Within r2SCAN+rVV10, MoF6 on clean Cu(111) (adsorbed without dissociation, 1.14/nm²) is found to have a shortest F(adsorbate)-Cu(surface) bond length of 2.05 Å and a largest change in Mo–F bond distance upon adsorption of 0.154 Å.